Computed values

## InAlBP3 (11-20) in P3m1, #156, 7.4 Å slab
LDA results
remark: doubtful: it includes the strain energy of another functional's geometry
E_surf: 0.59 J/m2

## GaAl4As2Sb3 in I-4m2, (100) surface, 8.4 Å film
PET-OMat-S+D3(BJ) (machine-learned potential) results
E_surf: 0.77 J/m2

## SrRuSi3 (100) in I4mm, #107, 8.4 Å slab
PBEsol results
E_surf: 1.18 J/m2

## ZrAuGa (11-20) in P-6m2, #187, 8.7 Å slab
PBEsol results
E_surf: 1.89 J/m2

## NbNiAs (100) in Pnma, #62, 6.2 Å slab
PBEsol results
E_surf: 2.46 J/m2

## In2Al3P5 (100) in C2, #5, 4.4 Å slab
r2SCAN results
E_surf: 1.38 J/m2

## Co4Cu (101) in I4/m, #87, 8.9 Å slab
HSE06 results
remark: doubtful: it includes the strain energy of another functional's geometry
E_surf: 1.75 J/m2

## Rh2Pd (0001) in P-3m1, #164, 6.6 Å slab
r2SCAN+SOC results
E_surf: 2.46 J/m2